Simulation summary

r²SCAN gives C on O's site next to Sr on Hf's site in monoclinic HfO2 [P21/c] (charge +2, on the O site with 3 Hf at 2.04 to 2.14 Å) (remark: such values missed their lab check, which had only other elements) an initial-state Hf 4f core-level shift ΔEB with respect to the perfect crystal for the atom at 2.8 Å from the defect centre of 0.15 eV, an initial-state Hf 4f core-level shift ΔEB with respect to the perfect crystal for the atom at 3.2 Å from the defect centre of 0.00 eV, an initial-state Hf 4f core-level shift ΔEB with respect to the perfect crystal for the atom at 3.3 Å from the defect centre of 0.75 eV and an initial-state Hf 4f core-level shift ΔEB with respect to the perfect crystal for the atom at 3.9 Å from the defect centre of 0.57 eV.